Computed values

formula  symmetry  method  remark  net magnetic moment [μB/atom]
NdAlO3 perovskite  R-3c  r2SCAN+U  4f moments left out  0.00
FeB-type TiSi  Pnma  r2SCAN meta-GGA  -  0.00